Calculated properties

Within r2SCAN with semicore states, an O atom (bonded to 2 In and 1 Ga at 1.95 to 2.07 Å) in low-density a-InGaZnO₄ (ρ = 5.24 g/cm³) (sample 6, generated by quenching, no defect introduced) (remark: such values missed their lab check; a learned potential made the glass) is found to have a C_Q(¹⁷O) of 5.45 MHz.